Calculated properties

Crystal & Space group & Case & Functional & Remark & Electron band mass [m₀] \\
\hline
MgSr$_2$B$_2$O$_6$ & C2/m, monoclinic & - & WC & - & 0.47 \\
SnZrPb$_2$O$_6$ & P4mm, tetragonal & - & DFT (PBEsol) & - & 0.34 \\
tetragonal BaCaHf$_{2}$O$_{6}$ & P4/mmm, tetragonal & - & r2SCAN meta-GGA & - & 0.49 \\
SnGe$_3$Se$_3$Te & Pm, monoclinic & +3.6% [100]/[010] shear strain & DFT (PBE) & doubtful: the gap is so narrow that the bands may be inverted & 0.27 \\
GaSc$_3$O$_6$ & R3, rhombohedral & +1.5% biaxial strain parallel to (11$\bar{2}$0) & vdW-DF & doubtful & 1.80 \\
InGaN2 & P3m1 & - & DFT (PBEsol) & doubtful: the gap is so narrow that the bands may be inverted & 0.04 \\
ZnHgCd$_2$Te$_4$ & P3m1, trigonal & ordered P3m1 structure with 30% unlike-atom pairs & r2SCAN meta-GGA & - & 0.06 \\
Bi$_2$Sr$_2$Se$_5$ & P$\bar{3}$m1, trigonal & - & r2SCAN+rVV10 & - & 0.24 \\
SiGe5N8 & Pm & +1.5% biaxial strain in the (010) plane & BLYP & - & 0.29 \\
anatase-type zirconia & I4$_1$/amd, tetragonal & - & mBJ & - & 0.76 \\
Al$_2$ScInN$_4$ & P3m1, trigonal & +1% biaxial strain parallel to (10$\bar{1}$0) & rVV10 & - & 0.26 \\
Ga$_2$ScBP$_4$ & Pm, monoclinic & - & GLLB-SC & doubtful & 0.51 \\
GaB$_3$N$_2$P$_2$ & Pmm2, orthorhombic & - & optB86b-vdW & - & 0.51 \\
AlTaO4 & C2/m & - & DFT (PBE) & doubtful & 1.29 \\
LiCuIn2Te4 & I-4 & +1% biaxial strain in the (001) plane & DFT (PBEsol) & - & 0.08 \\
TiLa$_2$PbO$_6$ & R$\bar{3}$, rhombohedral & - & PBE+U & - & 2.79 \\